Simulation summary

PET-MAD-S 1.6 (machine-learned potential) gives rutile TiO2 (P42/mnm) (+1% biaxial strain in the (001) plane) an E_strain of 2.253 meV/atom and a mean in-plane stress σ∥ (positive = tensile) of 3.406 GPa.

GGA-PBEsol gives ordered In0.5Al0.5As0.5Sb0.5 (P3m1) ((10-10) in-plane biaxial strain of +0.75%) an E_strain of 0.975 meV/atom and a mean in-plane stress σ∥ (positive = tensile) of 0.750 GPa.

rigid-ion Morse (force field) predicts that zinc tin trioxide (ZnSnO3) (C2/m) (shear strain of +1.5% between the [100] and [010] directions) has an E_strain of 0.593 meV/atom and a shear stress of 1.038 GPa.

MACE-MPA-0 (machine-learned potential) predicts that ordered RuGe0.5Si0.5 (P2_1) (uniaxial strain ∥ [100]: +4.5%) has an E_strain of 12.28 meV/atom and a uniaxial stress (+ tensile, − compressive) of 5.885 GPa.

GGA-PBEsol predicts that TiSiN2O (Cc) (uniaxial strain ∥ [001]: +0.5%) has an E_strain of 0.141 meV/atom and a uniaxial stress (+ tensile, − compressive) of 0.666 GPa.

GFN1-xTB (tight binding) gives Ni6PtIrSi8 (Pm) ((001) in-plane biaxial strain of +1.2%) (remark: doubtful: it relaxed to a cell whose proportions differ from the given one's by over 8%) an E_strain of 1.421 meV/atom and a mean in-plane stress σ∥ (positive = tensile) of 1.480 GPa.

GGA-PBEsol predicts that Sn4Ge3Si5 (Cm) ((100) in-plane biaxial strain of +2%) has an E_strain of 6.493 meV/atom and a mean in-plane stress σ∥ (positive = tensile) of 1.908 GPa.

LDA predicts that GaCuSi (P4/nmm) ((001) in-plane biaxial strain of -3%) (remark: doubtful) has an E_strain of 5.884 meV/atom.

PET-MAD-S 1.6 (machine-learned potential) predicts that NiCo2Mo2Si4 (P3m1) ((0001) in-plane biaxial strain of +1.5%) has an E_strain of 6.392 meV/atom and a mean in-plane stress σ∥ (positive = tensile) of 4.945 GPa.

r²SCAN predicts that ordered Cd0.4Zn0.6S0.6Se0.4 (R3m) (uniaxial strain ∥ [0001]: -1.5%) has an E_strain of 1.637 meV/atom and a uniaxial stress (+ tensile, − compressive) of -1.383 GPa.

MACE-MPA-0 (machine-learned potential) predicts that SnMnNa2Te4 (Cm) (shear strain of +5.4% between the [010] and [100] directions) has an E_strain of 1.671 meV/atom and a shear stress of 0.316 GPa.

rigid-ion Morse (force field) gives Sr2TiSnO6 (I4/m) (-0.75% uniaxial strain along [001]) (remark: doubtful) an E_strain of 0.462 meV/atom and a uniaxial stress (+ tensile, − compressive) of -1.557 GPa.